DFT results

1. TiTaIrNi5 [Pmm2], -0.5% biaxial strain in the (010) plane: HSE12 volume per atom 12.1 Å3/atom
2. ScIrCoGe [No. 216], external pressure of 15 GPa: r²SCAN mean density of states in a window of roughly ±0.2 eV centred on EF 0.269 states/eV per atom, avg. Fermi velocity vF 5.341 10⁵ m/s, DOS spin polarization near EF 88.73 %, largest single-site spin moment (m_max) 1.202 μ_B
3. L12 LaPd3: PBEsol mean density of states in a window of roughly ±0.4 eV centred on EF 0.308 states/eV per atom
4. InAg2SnBi [No. 12]: r²SCAN+SOC (remark: doubtful: it includes the strain energy of another functional's geometry) formation energy from the elements 0.09 eV per atom